1. HgTe (F-43m), (110) surface, 11.8 Å film: LDA ionization potential 4.95 eV; vs experimental value: HgTe (F-43m): ionisation energy 5.5 eV (photoelectric threshold)
2. monoclinic Cl$_4$I$_2$Li$_3$Na$_3$ (P2/m, No. 10), (110) surface, 10.4 Å thick: PBEsol ionization potential 5.84 eV
3. trigonal BGaN$_2$ (P3m1, No. 156), (11$\bar{2}$0) surface, 7.2 Å thick: r²SCAN+rVV10 ionization potential 5.44 eV
4. trigonal AlGaInP$_3$ (P3m1, No. 156), (11$\bar{2}$0) surface, 7.9 Å thick: WC ionization potential 5.47 eV
5. monoclinic MoS$_4$W (C2/m, No. 12), 2D form, 1-layer-thick film: PBE+D3(BJ) ionization potential 5.77 eV
6. Bi$_4$S$_3$Sb$_4$SeTe$_8$, 2D form: PBE (remark: doubtful) ionization potential 4.03 eV
7. monoclinic Bi$_3$Sb$_3$Se$_4$Te$_5$ (Cm, No. 8), 2D form, 1-layer-thick film: optB88-vdW (remark: doubtful) ionization potential 5.30 eV
8. trigonal MoSSe (P$\bar{3}$m1, No. 164), 2D form, 1-layer-thick film: PBEsol (remark: doubtful) ionization potential 5.26 eV
9. rhombohedral BiSbSe$_3$ (R3m, No. 160), 2D form, 2-layer slab: PBE+D3 (remark: doubtful) ionization potential 5.41 eV
10. Ge$_4$H, 2D form: HSEsol ionization potential 4.68 eV
11. rhombohedral ZnZrO$_3$ (zinc zirconate) (R3c, No. 161), (11$\bar{2}$0) surface, 10.6 Å thick: PBEsol ionization potential 6.77 eV
12. rhombohedral AlInS$_4$Zn (R3m, No. 160), (11$\bar{2}$0) surface, 5.9 Å thick: HSE06 (remark: doubtful: the cells may differ in a second way, such as a distortion that only some of them made, so their differences needn't come from the stated change) ionization potential 6.57 eV
13. GaNbO4 (C2/m), (100) surface, 17.9 Å film: LDA ionization potential 7.93 eV
14. Ga3Te2Se (Cm), sheet, 2 layers: PBE+D3(BJ) (remark: doubtful) ionization potential 5.11 eV
15. In2Al2PAs3 (Cm), (010) surface, 8.2 Å film: PBEsol+D3 ionization potential 5.17 eV
16. tetragonal O$_4$SiSn (P$\bar{4}$2$_1$m, No. 113), (100) surface, 4.5 Å thick: PBE ionization potential 7.92 eV